Simulation summary

1. Sc2Co5InSi2 in P4/mbm: DFT-r2SCAN states at the Fermi level 0.37 per eV per atom
2. Ca2Pt2Sr in No. 36: DFT-r2SCAN states at the Fermi level 0.20 per eV per atom
3. Ag5Ge2Sr in No. 71: DFT-r2SCAN states at the Fermi level 0.31 per eV per atom
4. Al4La3Pt2 in No. 12: DFT-r2SCAN states at the Fermi level 0.75 per eV per atom
5. HfPu2Rb3Te6 in No. 12: r2SCAN+rVV10 states at the Fermi level 0.70 per eV per atom
6. BGa2Ir3 in No. 25: DFT-r2SCAN states at the Fermi level 0.24 per eV per atom
7. H7Li3Ni2 in No. 139: DFT-r2SCAN states at the Fermi level 0.036 per eV per atom
8. CInLa2Y in No. 123: DFT-r2SCAN states at the Fermi level 0.35 per eV per atom
9. Cu5Au6Sb in P2/m: DFT-r2SCAN states at the Fermi level 0.28 per eV per atom
10. Bi2Ca2PSc2 in No. 139: r2SCAN+rVV10 states at the Fermi level 0.60 per eV per atom
11. B6Ir12Y in No. 166: DFT-r2SCAN states at the Fermi level 0.69 per eV per atom
12. AsCu2SbSr2 in No. 187: DFT-r2SCAN states at the Fermi level 0.036 per eV per atom